Simulation summary

Q: What does rVV10 give for NbTaSSe3 (#156) (remark: without LO-TO splitting)?
A: The ω_max(Γ) is 341 1/cm.

Q: What does GW (G0W0 from r2SCAN) give for Au2SrSiSSe3 (#1)?
A: The calculated E_gap is 2.13 eV.